Simulation summary

O-covered Mo(110) (0.50 ML, threefold sites, 2×1), F atom (bonded to W, and to Mo of the surface; one of 2 alike) of intact adsorbed WF6, adsorbed at a surface density of 0.89 × 10¹⁴ per cm²
functional: RPBE ΔSCF on r2SCAN+rVV10 geometries
remark: not checked against measurements
F 1s binding energy shift relative to F bonded to W in gas-phase WF₆ (work function of the adsorbate-free surface added): -3.92 eV